Calculated properties

Crystal	Space group	Case	Functional	Work function [eV]
hexagonal TaW2C3(11-20)	P-6m2	4.4 Å thin film	DFT (r2SCAN)	4.38